## amorphous In-Ga oxide (In:Ga = 1:1), O atom (bonded to 2 In and 2 Ga; to 1 In and 2 Ga without the defect; 3.36 Å from the defect) at an O vacancy (charge +2; the missing O was bonded to 2 In and 1 Ga; nearest metals In at 2.1 Å, In at 2.7 Å, Ga at 3.0 Å, Ga at 3.0 Å and Ga at 3.2 Å)
r2SCAN meta-GGA results
remark: such values missed their lab check; a learned potential made the glass; includes a lasting rearrangement of the glass; the sign means little, as η is near 1
electric quadrupole coupling constant C_Q of the O-17 nucleus: 2.65 MHz
electric field gradient asymmetry parameter: 0.96

## bilayer of α-In2Se3-type Al2Te3 (fourfold side down) in AbBcA BaAcB stacking, stacking notation starts at the bottom, capitals mark anions
r2SCAN+rVV10 results
remark: rough, as the gap is nearly or fully closed
distance from the top atomic plane of the lower layer to the bottom atomic plane of the upper layer: 3.570 Å
interlayer shear frequency ω_S in the rigid-layer model: 11.1 cm⁻¹
interlayer breathing frequency ω_LB in the rigid-layer model: 20.3 cm⁻¹

## silicon, Sn–In complex (Sn_Si–In_Si), N↑ − N↓ equivalent to 1 μB at q = 0 and 0 μB at q = -1
r2SCAN meta-GGA results
remark: the pair isn't bound at some charges; such values missed their lab check
emission FWHM at 0 K for electron capture in charge state 0: 0.13 eV
full width at half maximum of the emission band at 0 K for hole capture at charge -1: 0.07 eV

## clean (10-10) surface of GaN, surface Ga atom (bonded to 3 N, and to O of the adsorbate; 0.1 Å below the adsorbate-free surface's top heavy atom) beside reacted AlMe2(OiPr) (split into C4H10AlO (on Ga and N) and CH3 (on Ga)), θ = 1.01 nm⁻²
r2SCAN ΔSCF on r2SCAN+rVV10 geometries results
remark: its lab check passed, but had no case like this; other products may be lower
Ga 2p3/2 binding energy shift relative to the substrate peak: 0.31 eV
Ga 2p3/2 CLS in the initial-state approximation, relative to the substrate peak: 0.10 eV
screening component of the substrate-referenced gallium 2p3/2 binding-energy shift: 0.21 eV

## ordered Hf0.5Zr0.5O2 in Pc, No. 7, Sc–N complex (Sc_Hf–N_O), alloy with ordered site occupancies, energetically preferred defect structure taken separately for each charge
HSE06 hybrid DFT results
remark: not checked against measurements
relaxation volume (charge state +2, electron reservoir at the VBM): 3.9 Å3
relaxation volume in charge state +2 with the Fermi level at the conduction band minimum: 7.4 Å3
sensitivity of the defect formation energy to biaxial tensile strain in the (001) plane, charge state +2, electron chemical potential at the VBM: -79 meV/%
formation energy change per unit tensile strain under [100] uniaxial stress, q = +2, E_F at the valence band maximum: -6 meV/%

## clean (10-10) surface of AlN, surface Al atom (bonded to H and 3 N; 0.1 Å above the adsorbate-free surface's top heavy atom; one of 2 alike) beside reacted trisilylamine (split into H7NSi3 (on N) and 2 × H (on Al)), θ = 1.08 nm⁻²
r2SCAN ΔSCF on r2SCAN+rVV10 geometries results
remark: its lab check passed, but had no case like this; its calibration, in a metal, may not carry over; other products may be lower
BE(Al 2p3/2) relative to E_vac of the surface prior to adsorption (single-line experimental calibration): 77.90 eV

## AlH2Cl* → AlH2* + Cl* step on the (001) face of Al/Cu-terminated η2-CuAl, indexed with b < c < a
rev-vdW-DF2 results
TS Al···Cl distance (bond cleavage): 3.11 Å
magnitude of the TS imaginary frequency with the slab atoms held fixed: 23 cm⁻¹
total net Bader charge of the adsorbed species in the TS geometry: -1.25 e
E_ZPE(TS) − E_ZPE(IS): -0.03 eV

## reaction Cu(hfac)(cod)* → Cu(cod)* + hfac* on Al-terminated θ-CuAl2(001) precovered with 1.6 CH3CH(CH2)CH3 per nm², 1.83 nm² cell, cod: 1,5-cyclooctadiene, hfac: hexafluoroacetylacetonate
harmonic transition-state theory on rev-vdW-DF2 results
remark: this method missed its lab check on clean surfaces' barriers; the layer has a lower arrangement that the search missed; the layer rearranges into a lower form than its reference; no saddle was found on the path; may be too fast, as any rise to the separated fragments isn't counted
base-10 logarithm of the reaction probability per incident gas molecule at 300 °C, if not blocked by the layer: 0.0

## In interstitial in a-La2O3, defect charge +2, energetically preferred site of each cell, arithmetic mean over cells
r2SCAN meta-GGA results
remark: this method missed its lab check; a learned potential made the glass; an electronic state is unsure
first-neighbour distance of the In atom: 2.08 Å

## a-In–Ga–Zn–O with cation ratio In:Ga:Zn = 3:1:1, In atom (bonded to 6 O; 3.33 Å from the defect) at interstitial H (charge +1; as a hydroxyl; nearest metals In at 2.4 Å, Zn at 2.6 Å, In at 2.6 Å, In at 2.9 Å and Ga at 3.0 Å)
HSE06 on r2SCAN geometries results
remark: such values missed their lab check, which had only other elements; a learned potential made the glass; the sign means little, as η is near 1
C_Q(¹¹⁵In): -129 MHz

## sinoite (disilicon dinitride oxide), Cu dopant on a Si site (Cu_Si), N↑ − N↓ equivalent to 1 μB at q = -2 and 0 μB at q = -3
HISS results
mass-weighted atomic displacement between the relaxed -2 and -3 charge states: 1.89 amu^½ Å
maximum ionic displacement between the -2 and -3 charge states: 0.21 Å

## polar orthorhombic (Pca21) HfO2 with Sr on 3.12% of the cation sites and compensating vacancies on 1.56% of the O sites, clamped to the polar phase's (001) plane at +2% biaxial strain, in its own lowest orientation, one quasi-random Hf31SrO63 cell
HSE06 on r2SCAN+rVV10 geometries results
remark: not checked against measurements
energy difference from the polar Pca2_1 film, E − E_film(Pca2_1): -11.8 meV per formula unit